HSE06 on r2SCAN geometries gives a Zn atom (neighbours O at 1.89, 1.92 and 2.07 Å; H at 1.71 Å; nearest metal Zn at 2.69 Å; 1.71 Å from the defect) at interstitial H (charge 0; as H on metal; nearest metals Zn at 1.7 Å, Zn at 1.8 Å, Zn at 2.1 Å, Zn at 3.0 Å and Zn at 3.1 Å) in amorphous In-Zn-O with In:Zn = 1:5 (remark: a learned potential made the glass; the structure isn't a minimum in HSE06; this form is never the stable one in HSE06) a net s spin on the atom (in its PAW sphere) of 0.001 electrons, a net p spin on the atom (in its PAW sphere) of 0.026 electrons and a net d spin on the atom (in its PAW sphere) of 0.032 electrons.

r²SCAN gives a Ga atom (bonded to 4 O; 3.88 Å from the defect) at interstitial H (charge -1; as H on metal; nearest metals Zn at 1.6 Å, Zn at 1.7 Å, Zn at 2.9 Å, Ga at 3.2 Å and In at 3.5 Å) in a-InGaZnO (In:Ga:Zn = 1:1:4) (remark: not checked against measurements; a learned potential made the glass; usually not the lowest form at this charge; includes a lasting rearrangement of the glass; without the cell's charged background, about 0.2 eV higher per unit of positive charge; with the core hole its sign may differ) an initial-state Ga 1s binding-energy shift (relative to its element's mean in the defect-free film) of -0.14 eV and an initial-state Ga 1s binding-energy shift (relative to the same atom without the defect) of 0.09 eV.

LAK + Boltzmann transport with a constant relaxation time gives palladium boride (Pd5B2) (space group C2/c) (r2SCAN-relaxed structure, b < c < a) (remark: the same calculation in r2SCAN missed its lab check on Hall coefficients for a constant mean free path; a component's sign depends on the scattering that is assumed) an ordinary weak-field Hall coefficient at 295 K (negative if electron-like) (averaged over directions) of 1.56 ×10⁻¹⁰ m³/C.

ωB97X-D3(BJ) predicts that gaseous GaMe2(SMe)⁺ (doublet, cation of: (methanethiolato)dimethylgallium) has a zero-point energy of 3.009 eV.

rev-vdW-DF2 predicts that the elementary step AlH(CH3)2Cl* → Al(CH3)2Cl* + H* at the Al/Co-terminated (110) surface of CoAl (remark: this method missed its lab check; the barrier may be too low, as DFT didn't follow the whole path) has an activation barrier from the adsorbed reactant of 0.33 eV.

r2SCAN+rVV10 predicts that rutile TiO2 ((001) film strained 50% of the way to the lattice of RuO2, space group P42/mnm, the ideal rutile cell's axes a ≤ b) (remark: this method missed its lab check; r2SCAN+rVV10 missed a lab check of how strain shifts anatase's soft mode; undoped rutile TiO2 comes out much too soft) has a soft-mode frequency along a of 136 cm-1, a soft-mode frequency along b of 136 cm-1, a soft-mode frequency along c of 129 cm-1, a soft-mode share of the ionic permittivity along a of 0.97, a soft-mode share of the ionic permittivity along b of 0.97 and a soft-mode share of the ionic permittivity along c of 1.

B2GP-PLYP-D3(BJ)//ωB97X-D3(BJ) predicts that the gas-phase dissociation Te(SiMe3)F → Te(SiMe3) + F (remark: not checked against measurements) has a bond dissociation energy at 0 K of 3.36 eV.

rev-vdW-DF2 gives the reaction CNH* → NH* + C* on N-terminated ε-TaN(10-11) a C-N distance in the transition state (breaking bond) of 2.35 Å, a magnitude of the transition state's imaginary frequency (rigid slab) of 310 cm-1, a net Bader charge on the adsorbate in the transition state of -1.73 e and a zero-point correction to the forward barrier of -0.07 eV.

RPBE//rev-vdW-DF2 gives CH3CH2CH2C* dissociation to CH3CH2CHC* + H* at the (211) surface of rhodium an activation barrier from the adsorbed reactant of 0.39 eV.

HSE06-D3//r2SCAN+rVV10 predicts that H2S adsorbed on a freestanding MoS2 monolayer with one S vacancy per 16 top-layer S sites (molecular adsorbate, areal density 0.72 nm⁻²) (remark: not checked against measurements) has an adsorption energy (negative if bound) of -0.69 eV.

rev-vdW-DF2 predicts that Hf adatom on a freestanding 2H-MoSe2 monolayer (remark: the same atoms are lower as another defect; not checked against measurements) has a binding energy of the free neutral atom to the sheet (positive if bound) of 2.30 eV.

PBEsol on r2SCAN+rVV10 geometries gives a free-standing (100) film of 6 cation layers cut from non-polar orthorhombic (Pbcn) Hf0.5Zr0.5O2 (indexed on a 4.9 × 5.7 × 5.2 Å cell, Hf and Zr in alternate planes, at -1.5% biaxial strain, bare) (remark: not checked against measurements; it may have no barrier to the lower form; only metastable) a surface energy (mean of both faces, relative to the equally strained crystal) of 1.93 J/m2, an energy relative to the bulk monoclinic (P21/c) phase without strain of 729.1 meV per cation and a magnitude of the difference between its faces' vacuum levels of 0.39 eV.

ωB97X-D3(BJ) gives gaseous RuCl2(OH)⁻ (quintet, anion of: dichloro(hydroxo)ruthenium) a highest Hirshfeld spin population on one Cl atom of 0.22 and a Hirshfeld spin population on the hydroxo ligand of 0.26.

r²SCAN predicts that a pair made of interstitial oxygen and interstitial oxygen in beta-silicon nitride (space group P63/m) (charge 0, C1 symmetry, local vibrational mode: the highest of 2 found about its light atoms, mainly a stretch of N-N) (remark: further local modes may be missing) has a share of the mode's kinetic energy (on the defect's N) of 0.54, a share of the mode's kinetic energy (on an N 1.24 Å from the defect's N) of 0.45 and an angle of the motion from the c axis (for the defect's N) of 87 degrees.

HSE06 on r2SCAN+rVV10 geometries gives non-polar orthorhombic (Pbcn) Hf0.5Zr0.5O2 where Mo fills 12.5% and charge-compensating vacancies fill 6.25% of the cation sites (unstressed, disorder represented by a single Zr14Hf12Mo4O64 quasirandom cell) (remark: not checked against measurements) a highest filled level relative to the polar Pca21 phase's (aligned at the anions) of 0.05 eV and a lowest empty level relative to the polar Pca21 phase's (aligned at the anions) of 0.20 eV.

HSE06 ΔSCF on r2SCAN geometries gives a Ga atom (with a share of the trapped electrons; neighbours O at 1.88, 1.96, 1.97 and 2.18 Å; nearest metal Ga at 2.41 Å; 3.43 Å from the defect) at interstitial H (charge -1; as a hydroxyl; nearest metals Ga at 2.2 Å, Ga at 2.7 Å, Ga at 3.0 Å, Ga at 3.2 Å and Ga at 3.3 Å) in non-crystalline Ga2O3 (remark: not checked against measurements; a learned potential made the glass; metals trap two of the electrons, and in HSE06 such forms are almost never as stable as charge +1; includes a lasting rearrangement of the glass; without the cell's charged background, about 0.2 eV higher per unit of positive charge) a core-level Ga 2p binding-energy shift (relative to its element's mean in the defect-free film) of -0.90 eV.

rev-vdW-DF2//r2SCAN+rVV10 predicts that the reaction [I]* + Hf(NMe2)4 → NMe2* + [I]Hf(NMe2)3 (Hf(NMe2)4 = tetrakis(dimethylamido)hafnium) at a full inhibitor layer of iodoethane (bound by EtI → C2H5* + I*; 1.7 per nm²), less one molecule per cell, on amorphous HfO2 with 6.7 OH per nm² (1.19 nm² cell) (remark: not checked against measurements; from a constrained structure, not a true saddle; one patch of a glass that a learned potential made; the constraint may raise the top) has a transition-state energy (relative to the separated reactants) of -0.09 eV and an activation barrier (from the adsorbed state) of 1.05 eV.

LAK + defect scattering theory gives off-center H on Ru's site in RuAl (space group Pm-3m) (remark: not checked against measurements) a residual resistivity in the dilute limit of 7.28 μΩ cm per at.%.

rev-vdW-DF2 predicts that Al(Me-amd)(CH3)2 adsorbed on Ru(0001) (Me-amd: N,N'-dimethylacetamidinate) (remark: this method missed its lab check; a bond is so stretched that an adsorbate may be little more than its pieces; some starts fell apart, so it may be short-lived) has an adsorption energy (negative if bound) of -2.69 eV and a formation energy (against Al(s), CH4(g), NH3(g) and H2(g)) of 1.90 eV.

rev-vdW-DF2 predicts that MoOI4* on the Si-terminated hexagonal MoSi2(10-11) surface has a shortest bond from adsorbate Mo to surface Si of 2.52 Å, a shortest bond from adsorbate Mo to surface Mo of 3.16 Å, a shortest bond from adsorbate I to surface Si of 2.68 Å, a shortest bond from adsorbate I to surface Mo of 2.91 Å, a shortest bond from adsorbate O to surface Si of 1.74 Å and a longest Mo-I bond length within the adsorbate of 2.95 Å.

PBE0-D3(BJ) on r2SCAN+rVV10 geometries predicts that one H2O molecule in amorphous Si:H at 10 at.% H concentration (cell composition H12Si108) (site of lowest insertion energy in one supercell, nearest atom of the unperturbed glass 2.54 Å from its center, tightest contact H–H 1.83 Å) (remark: not checked against measurements; a learned potential made the glass; for the intact gas, which may also react with the glass) has a solution energy (from the free gas, negative if bound) of -0.62 eV.

r²SCAN predicts that a Ga atom (neighbours O at 1.79, 1.81, 1.87 and 1.88 Å; nearest metal Ga at 2.94 Å; 2.78 Å from the defect) at interstitial H (charge +1; as a hydroxyl; nearest metals Zn at 2.5 Å, Zn at 2.5 Å, In at 2.5 Å, Ga at 2.8 Å and Ga at 2.8 Å) in amorphous In-Ga-Zn oxide (In:Ga:Zn = 4:2:3) (remark: not checked against measurements; a learned potential made the glass; without the cell's charged background, about 0.2 eV higher per unit of positive charge; with the core hole its sign may differ) has an initial-state Ga 1s binding-energy shift (relative to its element's mean in the defect-free film) of 0.10 eV and an initial-state Ga 1s binding-energy shift (relative to the same atom without the defect) of 0.46 eV.

HSE gives an O vacancy (charge +1; the missing O was bonded to 1 In and 3 Zn; nearest metals In at 2.2 Å, Zn at 2.2 Å, Zn at 2.3 Å, Zn at 2.5 Å and Zn at 3.7 Å) in a-InGaZnO (In:Ga:Zn = 2:1:2) (remark: not checked against measurements; a learned potential made the glass; it may ionize in a larger cell) an energy relative to the mean of the two neighbouring charge states (positive if this form is never stable) of 0.75 eV.

GGA-PBEsol predicts that fluorite-type CoSi2 (space group Fm-3m) (r2SCAN structure) has a ballistic conductance per area (across the (001) plane) of 0.803 ×10¹⁵ S/m², a ballistic conductance per area (across the (110) plane) of 0.805 ×10¹⁵ S/m² and a ballistic conductance per area (across the (111) plane) of 0.834 ×10¹⁵ S/m².